YInAl₂N₄ (Cm); PBE; mean distance from the Al site to its 5 nearest neighbours 2.112 Å